DFT results

Lithium-site magnesium (4-fold site) in ordered K0.4Li0.6I (C2/m, No. 12) (substituted fraction x = 1/9) was studied in r²SCAN+rVV10, where its total spin magnetic moment of the cell equals 1 μB and its highest spin magnetic moment among all atomic sites equals 0.376 μB.

Within DFT (r2SCAN), carbon-site cobalt in CN (Pnnm, No. 58) (substituted fraction x = 1/16) is found to have a total spin magnetic moment of the cell of 1 μB and a highest spin magnetic moment among all atomic sites of 0.592 μB.

Within DFT (PBEsol), Rh substituting for Co in IrCoGa2 (P4/mmm) (1 in 8) (remark: doubtful) is found to have a total spin magnetic moment of the cell of 1.795 μB.

Within DFT (PBEsol), magnesium-site beryllium (site 1 of 2) in Mg2MoInO6 (R3, No. 146) (substituted fraction x = 1/8) is found to have a total spin magnetic moment of the cell of 3.997 μB and a highest spin magnetic moment among all atomic sites of 0.547 μB.

Within HLE17, Pb substituting for Tl (site 2 of 2) in SrTl2SnCl6 (R3) (1 in 8) is found to have a total spin magnetic moment of the cell of 1.005 μB and a highest spin magnetic moment among all atomic sites of 0.293 μB.

Within DFT (PBEsol), Pd substituting for Pt in TiCoPtAl (R3m) (1 in 8) is found to have a total spin magnetic moment of the cell of 0.001 μB and a highest spin magnetic moment among all atomic sites of 1.240 μB.

Within DFT (r2SCAN), a neutral Be vacancy in BeZnS2 (I-42d) (32-atom cell) (remark: doubtful: the moment doesn't fit the electron count, so bands are partly filled on this k-mesh) is found to have a total spin magnetic moment of the cell of 1.788 μB and a highest spin magnetic moment among all atomic sites of 0.228 μB.

Within DFT (r2SCAN), vanadium-site platinum in scheelite-type lutetium orthovanadate (substituted fraction x = 1/4) is found to have a total spin magnetic moment of the cell of 1 μB and a highest spin magnetic moment among all atomic sites of 0.346 μB.